{"compound": "amorphous In-Zn-O with In:Zn = 1:3", "system": "O atom (bonded to 1 In and 3 Zn; 2.17 Å from the defect) at an O vacancy holding one H (charge +1; as H on metal; the missing O was bonded to 1 In and 3 Zn; nearest metals In at 1.8 Å, Zn at 2.1 Å, Zn at 2.2 Å, Zn at 2.2 Å and In at 3.3 Å)", "method": "r2SCAN", "remark": "not checked against measurements; a learned potential made the glass; without the cell's charged background, about 0.2 eV higher per unit of positive charge; with the core hole its sign may differ", "initial-state O 1s binding-energy shift (relative to its element's mean in the defect-free film) [eV]": -0.15, "initial-state O 1s binding-energy shift (relative to the same atom without the defect) [eV]": 0.43}